formula & space group & theory & result \\
\hline
KAlSe2 & I-42d & DFT (LDA) & highest zone-center phonon frequency of the computed cell 383.7 cm^-1 \\
CaMgW₂O₈ & I4̄, #82 & PET-OMat-S (machine-learned potential) & highest zone-center phonon frequency of the computed cell 847.5 cm^-1 \\
Sb₃AsO₂S₄ & Cm, #8 & MACE-MPA-0+D3(BJ) (machine-learned potential) & highest zone-center phonon frequency of the computed cell 542.3 cm^-1 \\
ordered Mo₀.₅W₀.₅Se₀.₅S₁.₅ & Cm, #8 & r2SCAN+D3(BJ) & highest zone-center phonon frequency of the computed cell 457.5 cm^-1; mixing energy relative to MoWSe₄ and MoWS₄ in the P6̄m2 structure 1.942 meV/atom \\
Te2P2Se & C2/m & PET-OMAD-S+D3(BJ) (machine-learned potential) & highest zone-center phonon frequency of the computed cell 325.2 cm^-1 \\
AlGa3O4 & C2 & r2SCAN+D3(BJ)-ATM & highest zone-center phonon frequency of the computed cell 700.8 cm^-1; mixing energy relative to GaO and AlO in the Immm structure -29.27 meV/atom \\
Li₂PbGeSeS₃ & Cm, #8 & hybrid DFT (HSE06) & highest zone-center phonon frequency of the computed cell 394.7 cm^-1; mixing energy relative to Li₂PbGeSe₄ and Li₂PbGeS₄ in the I4̄2m structure 2.089 meV/atom \\
Y2O3 & C2/m & DFT (PBEsol) & highest zone-center phonon frequency of the computed cell 594.4 cm^-1 \\